Computed values

When the point defect Ni_Ga in monoclinic Ga₂O₃ (on the 4i site with 6 O neighbours at a mean 2.00 Å) is calculated with HSE06 (remark: less sure for a partly filled d or f shell; the host's gap may be too narrow; this method missed its lab check), the donor level (+/0) above E_v is 1.06 eV, the donor level (+/0) below E_c is 3.16 eV, the acceptor level (0/−) above E_v is 1.77 eV and the acceptor level (0/−) below E_c is 2.45 eV. We ran PBEsol + Landauer transport on the rock-salt TaC(001) / fcc Cu(111) junction (listed from the bottom up, matched at 5:9 surface cells, strained by up to 1%, each crystal's close-packed rows turned from the last one's by 16°) (remark: the same calculation in r2SCAN missed its lab check on sharp joins of pure metals; an idealized interface) and found that its RA product is 1.37 fΩ m², its mean electron reflection probability 1 − ⟨T⟩, incident from the bottom TaC lead is 54.9 %, its mean electron reflectance for downward incidence from the upper Cu is 61.7 % and its G/A (Landauer) is 0.4254 ×10¹⁵ S/m². We ran a mean-field microkinetic model on r²SCAN+rVV10//rev-vdW-DF2 (worse than guessing on published processes) on thermal ALD of Mo on Mo(110) from Mo((CH3)3CN)2Cl2, then O2, then CH3OH (doses: 10 Pa for 2 s then 100 Pa for 10 s then 100 Pa for 10 s, with 5 s purges) (remark: this model missed its lab check; the model has no sink for the precursor's carbon, so any that stays limits growth; saturation is unsure, as dense layers rebuild the surface; no growth of Mo, with solid MoO2 favoured; that may be false, as this functional puts deposition too far uphill) and found that its net Mo deposition per ALD cycle at 100 °C is 0.00 atoms/nm², its net Mo deposition per ALD cycle at 200 °C is 0.00 atoms/nm² and its net Mo deposition per ALD cycle at 400 °C is 0.00 atoms/nm². When a Zn atom (bonded to 4 O; to 5 O without the defect; 3.50 Å from the defect) at an O vacancy holding two H (charge 0; as two H on metals; the missing O was bonded to 1 In, 1 Ga and 1 Zn; nearest metals Zn at 2.1 Å, In at 2.1 Å, Zn at 2.7 Å, Ga at 3.0 Å and Ga at 3.1 Å) in InGaZnO₄ quenched into the amorphous state at 3 K ps⁻¹ is calculated with r2SCAN (remark: such values missed their lab check; a learned potential made the glass), the C_Q(⁶⁷Zn) is 13.1 MHz and the quadrupolar asymmetry parameter η_Q is 0.22. We ran r²SCAN+rVV10 on HF adsorbed on GaN(101̄0), with one F on each top Ga and one H on each top N (coverage 1.01 per nm², intact) (remark: not checked against measurements) and found that its adsorption energy, defined as E(adsorbate/surface) − E(surface) − E(free adsorbate) is -0.62 eV. When the gas-phase dissociation TiCpF3 → TiCpF2 + F is calculated with ωB97M-V//ωB97X-D3(BJ) (remark: not checked against measurements), the bond strength (BDE, 0 K) is 5.16 eV. We ran transition-state theory on r²SCAN+rVV10 on the reaction O-SiCl3* + NH3 → O-SiCl2(NH2)* + HCl (co-reactant's ligand exchange; following O-H* + SiCl4 → O-SiCl3* + HCl; the grafted Si is bonded to one O of the surface) on α-cristobalite SiO2(101) with 4.9 single silanols per nm² (1.63 nm² cell) (remark: this method missed its lab check on barriers; the products lie above the transition state) and found that its log10 of the gas-surface reaction rate in s⁻¹ per free site at a reactant gas pressure of 1 Torr and 100 °C is 3.9, its log10 of the gas-surface reaction rate in s⁻¹ per free site at a reactant gas pressure of 1 Torr and 200 °C is 3.7, its log10 of the gas-surface reaction rate in s⁻¹ per free site at a reactant gas pressure of 1 Torr and 300 °C is 3.6, its log10 of the gas-surface reaction rate in s⁻¹ per free site at a reactant gas pressure of 1 Torr and 400 °C is 3.6, its log10(k/s⁻¹) from the adsorbed state at 100 °C is 5.2 and its log10(k/s⁻¹) from the adsorbed state at 200 °C is 6.9. We ran r²SCAN+rVV10//rev-vdW-DF2 on the reaction cyclo[C(C(C)(CH3))CHCHC(CH3)CHCH]* + O* → cyclo[C(C(C)(CH3))CHCHC(CH2)CHCH]* + OH* on Ru(0001) (remark: the same calculation in rev-vdW-DF2 missed its lab check) and found that its energy barrier measured from the isolated adsorbed reactants is 1.71 eV. We ran r²SCAN with HSE06 band edges on the point defect Mo_Cd in cubic CdS (space group F4̄3m) and found that its 0–0 transition energy for hole capture starting from charge state +1 is 1.45 eV, its relaxation energy for hole capture in charge state +1 is 0.52 eV, its ⟨ħω⟩ (h⁺ capture, initial q = +1) is 34 meV, its lower bound on the Huang–Rhys factor S for hole capture in charge state +1 is 15.3, its ΔE_b (classical, nonradiative hole capture, q = +1) is 0.42 eV and its FWHM at 300 K of the luminescence from hole capture by a centre of charge +1 is 0.41 eV. When the gas-phase reaction [Ge(NMe2)2]2 → 2 Ge(NMe2)2 is calculated with a collision-limit estimate on PBE0-D3(BJ) (remark: not checked against measurements), the log10 of the upper limit to the high-pressure-limit rate constant (s⁻¹) at 200 °C is 11.2 and the log10 of the upper limit to the high-pressure-limit rate constant (s⁻¹) at 300 °C is 12.6. When an O atom (bonded to 2 In and 2 Ga; 3.39 Å from the defect) at interstitial H (charge +1; as a hydroxyl; nearest metals Ga at 2.4 Å, In at 2.5 Å, Ga at 2.5 Å, In at 2.5 Å and In at 2.6 Å) in amorphous indium-gallium oxide (3:1 In:Ga) is calculated with LAK on r²SCAN geometries (remark: such values missed their lab check; a learned potential made the glass; the structure isn't a minimum in HSE06), the ¹⁷O NMR quadrupolar coupling parameter C_Q is 2.98 MHz. When the point defect N_O in sinoite (Si₂N₂O) (charge 0, spin 1/2, about Cs symmetry, nucleus: Si with 1 O at 1.62 Å and 3 N at 1.72 to 1.73 Å, 3.14 Å from the atom with the most spin, mean of 2 alike) is calculated with HSE06, the N↑ − N↓ in the atom's Voronoi cell is 0.000 electrons. We ran transition-state theory on r²SCAN+rVV10 on the reaction Si-N + NH3 → Si-NH2 + H-N of one molecule with one Si-N bond in SiOCN glass (H atomic fraction 11%, model stoichiometry Si₄₀O₄₀N₁₈C₁₀H₁₄) (at one 1.8 Å bond picked for a low transition state, with the attacked Si bonded to 1 O, 2 N and 1 C, and the leaving N to 3 Si at angles of 111° and 131° to the bond) (remark: not checked against measurements; the glass is a bond-switching model; other bonds change too; may be several orders of magnitude too high; rough, as the saddle's unstable mode wasn't resolved; no tunnelling or back reaction) and found that its base-10 logarithm of the per-bond reaction rate in s⁻¹ under equilibrium with the gas phase (p = 1 bar, T = 25 °C) is -3.2. In experiments on ZrH2 (I4/mmm), the formation enthalpy is -166.1 kJ/mol (298 K). When ε-ZrH₂ (space group I4/mmm) is calculated with RPBE//rev-vdW-DF2 (remark: not checked against measurements), the formation energy is -0.48 eV/atom. When polar o-phase ZrO₂:Ge (12.5% of cations) with the Ge atoms clustered on neighbouring sites (stress-free, Zr28Ge4O64 cell) is calculated with r²SCAN+rVV10 (remark: not checked against measurements), the tr(ε_∞)/3 is 4.96. When the nitrogen–selenium neutral-atom pair in isolation (lowest electronic state found) is calculated with scalar-relativistic r²SCAN, the ε_HOMO(R = 0.125 Å) is -3.26 eV, the ε_HOMO(R = 0.15 Å) is -3.21 eV, the ε_HOMO(R = 0.2 Å) is -3.13 eV, the ε_HOMO(R = 0.25 Å) is -3.09 eV, the ε_HOMO(R = 0.3 Å) is -2.61 eV and the ε_HOMO(R = 0.35 Å) is -2.88 eV.